Crystal	Space group	Case	Functional	Remark	Result	measured
(11-20) rhombohedral Mg₂LaAu₄Zn surface	No. 166	thickness t = 11.3 Å	r2SCAN+D3(BJ)-ATM	doubtful	DOS within ~0.2 eV of EF 0.541 states/eV per atom	-
CaF2	Fm-3m	Ta substituting for Ca, 1 in 8	PBEsol	-	calculated largest energy gap near the Fermi level 6.611 eV; calculated highest occupied to lowest unoccupied eigenvalue gap 0.000 eV	undoped CaF2 (Fm-3m): band gap 12.0 eV (298 K)